{"formula": "reaction ScBr* → Sc* + Br* on Al/Sc-terminated Al3Sc(111) precovered with 12.1 N per nm²", "case": "1.16 nm² cell", "xc": "r²SCAN+rVV10//rev-vdW-DF2", "remark": "the same calculation in rev-vdW-DF2 missed its lab check on clean surfaces' barriers; the surface itself rearranges; the layer rearranges into a higher form than its reference, and a lower one may exist; the layer has a lower arrangement that the search missed; the barrier may be too high, as the path starts above the reactants' lowest state; the saddle has no imaginary mode on a rigid slab; may include a further rebuilding of the surface", "Ea from the adsorbed reactant [eV]": 0.88}
{"formula": "NiSi", "sg": "Pnma", "case": "free-standing (010) nanofilm (thickness 0.83 nm), 5 atomic layers, 300 K, current along [100]", "xc": "PBEsol on rescaled r²SCAN geometries", "remark": "not checked against measurements", "ballistic electrical conductance per unit width with a rigid -0.2 eV shift of the Fermi level [G₀/nm]": 5.75, "ballistic electrical conductance per unit width with a rigid -0.1 eV shift of the Fermi level [G₀/nm]": 5.41, "ballistic electrical conductance per unit width with a rigid +0.1 eV shift of the Fermi level [G₀/nm]": 6.20, "ballistic electrical conductance per unit width with a rigid +0.2 eV shift of the Fermi level [G₀/nm]": 6.75}
{"formula": "the reaction Ru(CH3CH)* → Ru* + CH3CH* on Ru(10-11)", "xc": "RPBE//rev-vdW-DF2", "remark": "this method puts whole depositions too far uphill", "reaction energy E_rxn, non-interacting separate adsorbates [eV]": -0.27}
{"formula": "amorphous SiO2 with 4.1 OH/nm²", "case": "reaction [C2H3O2]* + HfCl4 → Cl* + [C2H3O2]HfCl3 at a full inhibitor layer of acetic acid (bound by AcOH + OH* → C2H3O2* + H2O; 3.4 per nm²), less one molecule per cell,, 1.45 nm² cell", "xc": "r²SCAN+rVV10", "remark": "one patch of a glass that a learned potential made; the slab has a lower form", "Bader partial charge on the reacting Si atom in the transition-state structure [e]": 3.29, "Bader partial charge on the reacting O atom in the transition-state structure [e]": -1.39, "Bader partial charge on the reacting Hf atom in the transition-state structure [e]": 2.49, "Bader partial charge on the reacting Cl atom in the transition-state structure [e]": -0.67}
{"formula": "the reaction 34 TiAl(s) + Ti(C6H6)2(g) → 17 TiAl2(s) + 6 TiH2(s) + 12 TiC(s)", "xc": "RPBE//rev-vdW-DF2", "remark": "this method missed its lab check, putting depositions too far uphill", "ΔE_rxn (electronic) [eV]": -19.79, "Gibbs free energy change at 200 °C for gaseous reactants and products each at 1 bar [eV]": -18.62, "Gibbs free energy change at 300 °C for gaseous reactants and products each at 1 bar [eV]": -18.14, "Gibbs free energy change at 400 °C for gaseous reactants and products each at 1 bar [eV]": -17.68}
{"formula": "Si3N4", "sg": "P6_3/m", "case": "β-Si3N4-type structure, in shear on (0001) along [-12-10], other stresses relaxed", "xc": "DFT-r2SCAN", "Si-N bond length (most elongated bond of this type) under a shear strain of 17.5% [Å]": 1.746, "Si-N bond length (most elongated bond of this type) under a shear strain of 21% [Å]": 1.755, "Si-N bond length (most elongated bond of this type) under a shear strain of 24.5% [Å]": 1.768, "Si-N bond length (most elongated bond of this type) under a shear strain of 28% [Å]": 1.789, "Si-N bond length (most elongated bond of this type) under a shear strain of 28.9% [Å]": 1.805}
{"formula": "gaseous RuH2(CO)2", "case": "name: dicarbonyldihydridoruthenium", "xc": "ωB97X-D3(BJ)", "Hirshfeld charge on Ru [e]": 0.25, "charge on each hydrogen atom by Hirshfeld partitioning [e]": -0.07, "Hirshfeld charge on each CO ligand [e]": -0.06}
{"formula": "amorphous phase of In-Ga-Zn-O with 3:1:2 cation stoichiometry", "case": "O atom (neighbours Zn at 1.95 Å (which has 5 O), In at 2.05 Å (5 O), In at 2.05 Å (5 O); 2.61 Å from the defect) at an O vacancy holding one H (charge +1; as H on metal; the missing O was bonded to 3 In; nearest metals In at 2.0 Å, In at 2.3 Å, In at 2.5 Å, Zn at 3.6 Å and In at 3.7 Å)", "xc": "HSE06 on r²SCAN geometries", "remark": "such values missed their lab check; a learned potential made the glass", "nuclear quadrupole coupling constant C_Q of ¹⁷O [MHz]": 4.51, "quadrupolar asymmetry parameter ηQ": 0.11}